DFT results

Crystal  Symmetry  System  Functional  Remark  Result  experiment
ordered GaP₀.₈₇₅As₀.₁₂₅  P1, #1  neutral As on the P site (site 4 of 7), 32-atom host supercell  DFT-PBEsol  -  theoretical widest gap in the density of states around E_F 1.337 eV; theoretical ε(lowest unoccupied) − ε(highest occupied) 1.337 eV  -
LiLa₂FeO₆  R3̄, #148  Fe-site Si, site fraction 1/4  DFT-HSE06  not the ground state  theoretical widest gap in the density of states around E_F 1.913 eV; theoretical ε(lowest unoccupied) − ε(highest occupied) 0.613 eV; total spin magnetic moment of the cell 10 Bohr magnetons; maximum atom-resolved spin moment 2.704 Bohr magnetons  -
CaBiO3  R3  Te substituting for Bi (site 1 of 2), 1 in 6  DFT-HSE06  -  theoretical widest gap in the density of states around E_F 1.185 eV; theoretical ε(lowest unoccupied) − ε(highest occupied) 0.879 eV; total spin magnetic moment of the cell 1 Bohr magnetons; maximum atom-resolved spin moment 0.183 Bohr magnetons  -
Mg₄AlTaO₈  F4̄3m, #216  -  DFT (LDA)  -  theoretical widest gap in the density of states around E_F 4.295 eV; theoretical ε(lowest unoccupied) − ε(highest occupied) 4.295 eV  -
YGaO₃  C2/c, #15  -  LC-ωPBE  -  theoretical widest gap in the density of states around E_F 10.59 eV; theoretical ε(lowest unoccupied) − ε(highest occupied) 10.59 eV  -
Rb₂TeAt₆  I4/m, #87  -  M08-HX  -  theoretical widest gap in the density of states around E_F 3.889 eV; theoretical ε(lowest unoccupied) − ε(highest occupied) 3.889 eV  -
6H-ZnS  P6₃mc, #186  Zn-site Zr (site 3 of 3), site fraction 1/18  RS-DDH  -  theoretical widest gap in the density of states around E_F 2.466 eV; theoretical ε(lowest unoccupied) − ε(highest occupied) 0.648 eV  undoped ZnS (6H, P63mc): band gap 3.84 eV
Hf₅S₆Se₂Te₂  Cm, #8  -  r2SCAN+rVV10  -  theoretical widest gap in the density of states around E_F 0.288 eV; theoretical ε(lowest unoccupied) − ε(highest occupied) 0.288 eV  -